According to r2SCAN, RuNi15Fe4 [P4/mmm, #123] has a cell volume per atom of 11 A^3/atom.